half-Heusler NiZrGe | MACE-MPA-0 (machine-learned potential) | energy of formation: -0.74 eV per atom
cubic Ni3MnS4 (P-43m, #215), Mn-site Ag, site fraction 1/4 | r²SCAN (remark: doubtful) | density of states within about 0.4 eV of the Fermi level: 0.747 states/eV per atom | spin polarisation near the Fermi level: 25.57 % | net spin moment of the cell: 0.838 μB | largest spin moment on one atom: 1.963 μB
tetragonal Mo4V3 (100) (I4/mmm, #139), t_film = 6.1 Å | LDA | work function: 4.37 eV
rhombohedral NiRu5 (R32, #155), Ni-site Cu, site fraction 1/4 | HISS | density of states within about 0.4 eV of the Fermi level: 0.648 states/eV per atom
CuAgGe2P2S2 (Pm) | HSE (remark: doubtful: it includes the strain energy of another functional's geometry) | energy of mixing from CuGePS and AgGePS in the R3m structure: 18.83 meV/atom
monoclinic ordered PbSnMg0.5Cd0.5Se3 (C2, #5) | PET-OMat-S (machine-learned potential) | energy of formation: -0.60 eV per atom
wolframite-type MoNiO4 (001), t_film = 9.7 Å | BEEF-vdW (remark: not the ground state) | ionization potential: 6.66 eV
MnIr3Al2 (P-3m1), (10-10) surface, 11.0 Å film | HSE | net moment: 0.73 μB per atom
monoclinic Zn4Cd2STeSe4 (Cm, #8) | Stillinger-Weber (force field) | transverse speed of sound in a polycrystal: 2.526 km/s | elastic Debye temperature: 287.2 K
monoclinic Cu3NiPt2 (100) (C2/m, #12), t_film = 3.9 Å | HSE | calculated band gap: 0.00 eV
monoclinic PdYGe2 (C2/m, #12), Pd-site Pt, site fraction 1/8 | r²SCAN (remark: doubtful: the cells may differ in a second way, such as a distortion that only some of them made, so their differences needn't come from the stated change) | lattice constant a: 16.91 Å | lattice constant b: 8.729 Å | lattice constant c: 4.322 Å | change in volume per atom: -0.131 %
monoclinic AuSb2S2 (P21/m, #11), sheet, 2 ML | r²SCAN+rVV10 (remark: doubtful: the k-mesh, or the interpolation on it, may be too coarse) | density of states within about 0.2 eV of the Fermi level: 0.199 states/eV per atom
tetragonal ordered ZrPdCuGa0.5Al0.5 (P-4m2, #115) | vdW-DF | density of states within about 0.4 eV of the Fermi level: 0.414 states/eV per atom
tetragonal Zn2Ag5Mg (I4/mcm, #140), neutral antisite Zn on the Mg sublattice, periodic cell with 32 atoms | r²SCAN-L | density of states within about 0.4 eV of the Fermi level: 0.270 states/eV per atom
rhombohedral HfCu3Cs2F12 (R-3m, #166), neutral Cs interstitial, periodic cell with 36 atoms | WC (remark: not the ground state; doubtful) | net spin moment of the cell: 0.082 μB | largest spin moment on one atom: 0.037 μB
In2MnZr2S6 (C2/m), (010) surface, 10.9 Å film | r²SCAN+rVV10 (remark: not the ground state) | net moment: 0.45 μB per atom
tetragonal SnAu2Ti (P4/mmm, #123), neutral Ti vacancy, 32-atom cell, chemical potentials of the pure elements | SOGGA11 (remark: doubtful: it includes the strain energy of another functional's geometry) | defect formation energy: 1.21 eV
orthorhombic ordered Mg0.2Hg0.8Se0.6S0.2Te0.2 (C2221, #20) | GGA-PBEsol | energy of mixing from MgHg4S4Te and MgHg4Se4Te in the I-4m2 structure: -10.15 meV/atom
tetragonal AlSc5Mg4 (P4/mmm, #123), Mg-site Cd (14-fold site), site fraction 1/16 | GGA-PBEsol | substitution energy: -0.61 eV
trigonal GaRbSbH (11-20) (P3m1, #156), t_film = 10.9 Å | r²SCAN | electron affinity: 2.46 eV
monoclinic Pd7Pt3 (100) (C2/m, #12), t_film = 6.9 Å | MS-PBEl (remark: doubtful) | density of states within about 0.2 eV of the Fermi level: 1.755 states/eV per atom
orthorhombic V3C (010) (Pnma, #62), t_film = 6.5 Å | GGA-PBEsol | work function: 4.14 eV
tetragonal Ir5VNb4 (110) (P4/mmm, #123), t_film = 6.0 Å | HSE | calculated band gap: 0.00 eV
rhombohedral ordered Sn0.2Ge0.8S0.8Te0.2 (R3m, #160) | GGA-PBEsol (remark: without LO-TO splitting) | top optical phonon: 251 cm⁻¹
rhombohedral ordered Mg0.25Cd0.5Hg0.25Te (11-20) (R3m, #160), t_film = 11.5 Å | GGA-PBEsol | calculated band gap: 1.17 eV
cubic GaAu2Zr (Fm-3m, #225) | PBEsol+SOC | elastic constant C11: 145.6 GPa | elastic constant C12: 148.3 GPa | elastic constant C44: 28.06 GPa
trigonal IrMgRbCl6 (11-20) (P312, #149), t_film = 9.4 Å | LDA | calculated smallest direct gap: 0.742 eV
monoclinic ordered Mg0.25Cd0.25Zn0.5Se (010) (Cm, #8), t_film = 8.2 Å | r²SCAN+D3(BJ)-ATM | calculated smallest direct gap: 2.405 eV
cubic Zn6Ru (Fm-3m, #225) | GGA-PBEsol | calculated band gap: 0.00 eV
tetragonal ordered Mg2In2.5Ga0.5 (110) (P4/mmm, #123), t_film = 9.1 Å | LDA | work function: 4.21 eV
orthorhombic MgYbGe (Pnma, #62) | HSE | density of states within about 0.4 eV of the Fermi level: 0.101 states/eV per atom
tetragonal Fe2Sc3Mg (110) (P4/mmm, #123), t_film = 6.6 Å | GGA-PBEsol | surface energy: 1.63 J/m²